DFT results

formula; functional; remark; result
Ti on W's site beside O on Se's site in free-standing monolayer 2H-WSe2; HSE06; not checked against measurements; formation energy when neutral (from hcp Ti, O2 gas, bcc W and solid Se) -2.40 eV
Sn_Mo in free-standing monolayer 2H-MoTe2; rev-vdW-DF2; "a lower bound, as the guest's own compounds aren't counted; not checked against measurements"; "E_form (neutral, Mo-rich, α-Sn reservoir) 3.10 eV; E_form (neutral, Te-rich, α-Sn reservoir) 2.57 eV"
F on Se's site in free-standing monolayer GaSe; rev-vdW-DF2; not checked against measurements; formation enthalpy of the neutral defect with respect to F2(g) and Se(s) -1.04 eV
Ti interstitial impurity inside a free-standing trigonal-prismatic (2H) MoS2 monolayer; r²SCAN+rVV10; "the same atoms are lower as another defect; not checked against measurements"; formation energy of the neutral defect relative to hcp Ti 3.39 eV
(OH)_S defect in isolated 1L 1T-HfS2; r²SCAN+rVV10; "depends on the cell's size; not checked against measurements"; formation energy when neutral (from O2 gas, H2 gas and α-S) -1.65 eV
vacancy of W beside an adatom of H in free-standing monolayer 2H-WS2; HSE06; "a lower bound, as the guest's own compounds aren't counted; not checked against measurements"; "formation energy at q = 0 under tungsten-rich conditions with H2 gas as the hydrogen source 6.88 eV; formation energy at q = 0 under sulfur-rich conditions with H2 gas as the hydrogen source 4.13 eV"
O_Se point defect in unsupported puckered 2D SnSe; HSE06; "a lower bound, as the guest's own compounds aren't counted; not checked against measurements"; "formation energy at q = 0 under tin-rich conditions with O2 gas as the oxygen source -1.78 eV; formation energy at q = 0 under selenium-rich conditions with O2 gas as the oxygen source -0.99 eV"
(OH)_Se defect in isolated 1L 1T-HfSe2; rev-vdW-DF2; "depends on the cell's size; a lower bound, as the guest's own compounds aren't counted; not checked against measurements"; "zero-charge formation energy under hafnium-rich conditions, with oxygen from O2 gas and hydrogen from H2 gas -4.02 eV; zero-charge formation energy under selenium-rich conditions, with oxygen from O2 gas and hydrogen from H2 gas -2.10 eV"
S-substitutional Cl in freestanding ML 1T-SnS2; r²SCAN+rVV10; "depends on the cell's size; not checked against measurements"; neutral formation energy with elemental references Cl2 gas and α-sulfur -0.31 eV
Rh on Pt's site in free-standing monolayer 1T-PtS2; r²SCAN+rVV10; not checked against measurements; formation energy when neutral (from fcc Rh and fcc Pt) 0.65 eV
P on In's site in free-standing monolayer InSe; HSE06; "a lower bound, as the guest's own compounds aren't counted; not checked against measurements"; "formation energy of the neutral defect under In-rich conditions, with P from black P 2.42 eV; formation energy of the neutral defect under Se-rich conditions, with P from black P 1.13 eV"
Se-substitutional S in freestanding ML 1T-SnSe2; HSE06; not checked against measurements; formation energy when neutral (from α-S and solid Se) -0.05 eV
Re-for-Mo substitution in a suspended 2H Janus MoSSe monolayer; HSE06; "a hybrid suits the metal reservoir poorly; not checked against measurements"; formation enthalpy of the neutral defect with respect to hcp Re and bcc Mo 1.82 eV
O2 on the nitrogen site in freestanding monolayer h-BN; HSE06; "a lower bound, as the guest's own compounds aren't counted; not checked against measurements"; "formation energy at q = 0 under boron-rich conditions with O2 gas as the oxygen source -3.89 eV; formation energy at q = 0 under nitrogen-rich conditions with O2 gas as the oxygen source -1.22 eV"
Zn_Ge point defect in unsupported puckered 2D GeSe; r²SCAN+rVV10; "a lower bound, as the guest's own compounds aren't counted; not checked against measurements"; "formation energy E_f of the neutral defect in the Ge-rich limit, relative to hcp Zn -0.65 eV; formation energy E_f of the neutral defect in the Se-rich limit, relative to hcp Zn -0.82 eV"
Te on Se's site in free-standing monolayer 2H-MoSe2; rev-vdW-DF2; not checked against measurements; neutral defect formation energy (solid tellurium and solid selenium references) 0.70 eV
an adatom of Na on free-standing monolayer phosphorene; rev-vdW-DF2; "depends on the cell's size; not checked against measurements"; formation energy for charge state q = 0, with μ_Na from body-centered cubic Na -0.50 eV
Rh on Pd's site in free-standing monolayer PdSe2 (pentagonal); r²SCAN+rVV10; not checked against measurements; formation energy when neutral (from fcc Rh and fcc Pd) 0.75 eV
substitutional Al on the Ga site in freestanding GaS monolayer; HSE06; "a lower bound, as the guest's own compounds aren't counted; not checked against measurements"; "formation energy at q = 0 under gallium-rich conditions with face-centered cubic aluminum as the Al source -0.55 eV; formation energy at q = 0 under sulfur-rich conditions with face-centered cubic aluminum as the Al source -2.10 eV"
Pd on Pt's site beside a vacancy of Se in free-standing monolayer 1T-PtSe2; rev-vdW-DF2; "a lower bound, as the guest's own compounds aren't counted; not checked against measurements"; "formation energy at q = 0 under platinum-rich conditions with face-centered cubic palladium as the Pd source 1.54 eV; formation energy at q = 0 under selenium-rich conditions with face-centered cubic palladium as the Pd source 1.10 eV"